Computed values

Task: estimate the rev-vdW-DF2 result for monoclinic C4H9N (#14) (shear strain of +2.25% between the [100] and [010] directions) (remark: doubtful: the cell may not be fully relaxed).
Answer: calculated Eg 5.16 eV

Q: What does DFT (r2SCAN) give for tetragonal Cs2MnF5 (#123) ((001) plane strained biaxially by +1.5%, remaining dimensions unchanged) (remark: not the ground state)?
A: The calculated Eg is 0.74 eV.

Q: What does r2SCAN+D3(BJ) give for monoclinic C2H6Mg (#14) (at the lattice parameters of C2H6Zn)?
A: The calculated Eg is 3.13 eV.

Q: What does hybrid DFT (HSE06) give for orthorhombic CsLaCdSe3 (#63) (at the lattice parameters of CsLaCdTe3)?
A: The calculated Eg is 2.78 eV.

Task: estimate the hybrid DFT (HSE06) result for monoclinic Cd3S2Te (#8) (ε_biax = +3% in the (001) plane).
Answer: calculated Eg 1.40 eV

Q: What does MVS give for orthorhombic GeH4 (#19)?
A: The calculated Eg is 6.99 eV.

Task: estimate the hybrid DFT (HSE06) result for hexagonal AgZnAs (#186).
Answer: calculated Eg 0.00 eV

Q: What does hybrid DFT (HSE06) give for tetragonal MgCdSc3Ag (#139) (ε_biax = -2% in the (110) plane)?
A: The calculated Eg is 0.00 eV.

Task: estimate the PBEsol+DMFT result for trigonal Pb3FeNb2O9 (#164).
Answer: calculated Eg 0.79 eV

Task: estimate the hybrid DFT (HSE06) result for monoclinic In3AsSb2 (#8) (uniaxial ε_[010] = +1.6%, ε⊥ = 0).
Answer: calculated Eg 0.00 eV

Task: estimate the DFT-PBEsol result for CdS (R3m) (at 3 GPa).
Answer: calculated Eg 1.15 eV
When CdS (phase not stated) at ambient pressure is measured, the band gap is 2.4 eV (bulk crystal).

Task: estimate the hybrid DFT (HSE06) result for monoclinic K2TlInSb2 (#8).
Answer: calculated Eg 0.32 eV

Q: What does rVV10 give for tetragonal C4H12I2CuN20 (#104)?
A: The calculated Eg is 0.38 eV.

Task: estimate the hybrid DFT (HSE06) result for rhombohedral Pb3CdSe2Te2 (#166) ((11-20) plane strained biaxially by +1.5%, remaining dimensions unchanged).
Answer: calculated Eg 1.09 eV

Q: What does DFT-PBEsol give for HfZrNi2Ge2 (Pmn21)?
A: The calculated Eg is 0.00 eV.

Q: What does DFT (r2SCAN) give for rhombohedral Sb2Se3 (#166) (2 GPa)?
A: The calculated Eg is 0.00 eV.
As measured, Sb2Se3 (orthorhombic, Pnma) at ambient pressure has a band gap of 1.2 eV (0 K, approximate).